## surface-fluorinated wurtzite ZnO(101̄0), θ(F) = 11.9 nm⁻², ligand transfer F* + SiCl(CH3)3 → Cl* + SiF(CH3)3, which hands Cl to a top Zn atom (originally bonded to 4 F and 1 O), 1.34 nm^2 surface supercell
HSE06-D3(BJ)//r2SCAN+rVV10 results
remark: not checked against measurements; the surface is metastable, as it has a lower form
relative energy of the most stable bound configuration found, referenced to the separated reactants: -1.76 eV
reaction energy from the strongest-bound state located to the separated products: 0.81 eV

## alpha-quartz SiO₂(0001) bearing 9.7 geminal silanol groups per square nanometer, F atom (bonded to Ti; accepting an H bond from O; one of 4 alike) of intact adsorbed TiF4, at a coverage of 0.70/nm²
PBEsol ΔSCF on r2SCAN+rVV10 geometries results
remark: not checked against measurements
F 1s binding energy minus that of F bonded to Ti in gaseous TiF₄: -2.59 eV

## ferroelectric orthorhombic hafnium oxide, complex formed by a La-on-Hf substitution and a C-on-O substitution, charge 0, spin 1/2, on the O site with 4 Hf at a mean 2.18 Å, about C1 symmetry, nucleus: O with 1 C at 1.41 Å and 3 Hf at 2.27 to 2.32 Å, 1.41 Å from the atom with the most spin
DD-PBE0 on HSE06 geometries results
remark: the electron may be partly the host's own
isotropic hyperfine interaction with the oxygen-17 nucleus: -13.6 MHz
anisotropic ¹⁷O hyperfine coupling constant b (A∥ = a + 2b): -22.4 MHz
¹⁷O NQCC: -7.30 MHz
local spin population from Voronoi analysis: 0.131 electrons

## theta-alumina, interstitial Br (Brᵢ) diffusion, path: the lowest for long-range travel along one line, charge +1
r2SCAN meta-GGA results
remark: not checked against measurements
migration barrier: 0.28 eV
activation volume for migration (positive when the barrier increases with pressure): 1.8 Å^3
slope of migration energy vs. tensile biaxial strain in the (001) plane: -171 meV/%
slope of the hopping barrier versus tensile strain for uniaxial loading along [100]: -49 meV/%

## reaction Sc(Me-amd)Cp2* → Sc(CH3NC(CH3)NCH2)Cp2* + H* on Al/Sc-terminated Al3Sc(111) precovered with 2.0 (Cp) per nm², 2.03 nm² cell, Me-amd: N,N'-dimethylacetamidinate
harmonic transition-state theory on RPBE//rev-vdW-DF2 results
remark: any barrier to entering the layer is left out; may be too fast, as any rise to the separated fragments isn't counted
log10 of the probability of reaction per impinging gas molecule at 300 °C, provided the layer does not block it: -22.2

## cubic magnesium oxide [Fm3̄m, #225], complex formed by a Mg monovacancy and a Li-on-Mg substitution, charge -1, spin 1, about C2v symmetry, nucleus: Mg with 6 O at 2.02 to 2.20 Å, 2.2 Å from the atom with the most spin, mean of 2 alike
r2SCAN on HSE06 geometries results
²⁵Mg quadrupolar coupling constant CQ: 4.75 MHz
local spin population from Voronoi analysis: 0.008 electrons

## hexagonal tantalum diboride [P6/mmm, #191], Cl trapped at a vacancy of B
r2SCAN meta-GGA results
remark: not checked against measurements; the real crystal is probably full of vacancies, unlike this ideal one; the small cell strains the interstitial, raising its energy
log₁₀(N_vac/N_host) for a trapped Cl fraction of 0.5 at T = 100 °C: -34.1
log₁₀(N_vac/N_host) for a trapped Cl fraction of 0.5 at T = 400 °C: -19.4
log₁₀(N_vac/N_host) for a trapped Cl fraction of 0.5 at T = 800 °C: -12.5

## intermediate 2 for water attack cleaving the Si–O bond of SiF₃–OSi(OH)₃, a cluster model of SiO₂, in aqueous solution, 2 further explicit waters, in pure water, associative path; at this point: adduct
B3LYP-D4/C-PCM results
Si–O_LG distance (LG: leaving group): 1.660 angstrom

## alpha-AlF₃ (011̄2), 5-fold coordinated site, ligand transfer F* + HCl → Cl* + HF, which hands Cl to a top Al atom (originally bonded to 5 F), 1.92 nm^2 surface supercell
HSE06-D3(BJ)//r2SCAN+rVV10 results
remark: not checked against measurements
pre-reaction adsorption energy, negative for a bound state: -0.99 eV

## wurtzite AlN [P63mc], Mn on Al's site, charge 0, spin 2, about C3v symmetry, nucleus: Al with 4 N at 1.89 to 1.90 Å, 3.06 Å from the atom with the most spin, mean of 3 alike
r2SCAN on HSE06 geometries results
²⁷Al CQ: 1.80 MHz
local spin population from Voronoi analysis: 0.003 electrons

## cleavage of CH₃CH(CH₃)OH* into CH₃C(CH₃)OH* and H* on the (111) face of iridium predosed with 2.5 Me-amd per square nanometre, 1.61 nm² cell, Me-amd: N,N'-dimethylacetamidinate
r2SCAN+rVV10//rev-vdW-DF2 results
remark: the same calculation in rev-vdW-DF2 missed its lab check on clean surfaces' barriers; any barrier to entering the layer is left out
saddle-point energy with respect to the gaseous reactant: 0.03 eV

## Li and Ti co-doped wurtzite GaN (8.33% and 16.7% of cation sites, respectively), no applied stress, one SQS realization with cell contents Ga₃₆Ti₈Li₄N₄₈
DFT (PBEsol) results
remark: not checked against measurements
longitudinal acoustic velocity along c (open circuit): 7.34 km/s

## amorphous mixed oxide of indium, gallium and zinc in the atomic proportions 1:4:1, O atom (bonded to 1 In and 2 Ga; 2.70 Å from the defect) at an O vacancy holding two H (charge +2; as one H on metal and a hydroxyl; the missing O was bonded to 3 Ga and 1 Zn; nearest metals Ga at 1.8 Å, Ga at 2.0 Å, Ga at 2.4 Å, Zn at 2.7 Å and Ga at 3.5 Å)
r2SCAN meta-GGA results
remark: not checked against measurements; a learned potential made the glass; without the cell's charged background, about 0.2 eV higher per unit of positive charge; with the core hole its sign may differ
O 1s binding energy shift without final-state effects, relative to the O average in the defect-free film: 0.17 eV
initial-state O 1s core-level binding energy shift relative to the same atom in the defect-free structure: 0.28 eV

## amorphous InZnO_x (In/Zn = 1/3), O atom (bonded to 4 Zn; 3.04 Å from the defect) at an O vacancy with one H 3.0 Å away (charge -1; as H on metal; the missing O was bonded to 1 In and 3 Zn; the metals nearest to the vacant site are Zn at 1.4 Å, Zn at 1.5 Å, In at 2.1 Å, Zn at 2.5 Å and Zn at 3.2 Å)
r2SCAN meta-GGA results
remark: such values missed their lab check; a learned potential made the glass; it may ionize in a larger cell; metals trap two of the electrons, and in HSE06 such forms are almost never as stable as charge +1
C_Q (e²qQ/h) of ¹⁷O: -2.33 MHz
asymmetry parameter of the nuclear quadrupole interaction: 0.88

## amorphous mixed oxide of indium, gallium and zinc in the atomic proportions 1:1:2, H atom (neighbours Zn at 1.77 Å (which has 3 O), In at 1.93 Å (4 O); nearest O at 2.65 and 2.70 Å) at an O vacancy holding one H (charge 0; as H on metal; the missing O was bonded to 2 In and 2 Zn; nearest metals In at 2.0 Å, Zn at 2.1 Å, In at 2.2 Å, Zn at 2.2 Å and Zn at 3.5 Å)
LAK on r2SCAN geometries results
remark: not checked against measurements; a learned potential made the glass; this form is never the stable one in HSE06
Fermi contact term of the ¹H hyperfine interaction: 100 MHz
smallest-magnitude eigenvalue of the ¹H hyperfine matrix: 95.0 MHz
¹H hyperfine coupling tensor principal component (intermediate in magnitude): 96.0 MHz
principal value of A(¹H) with the largest magnitude: 109 MHz

## HfSiO4 [I41/amd], P on Si's site next to Si on Hf's site, charge +1, Cs symmetry
HSE06 at r2SCAN's lattice results
remark: the structure may be metastable in r2SCAN
mean P–O distance (defect P to 4 O neighbours): 1.534 angstrom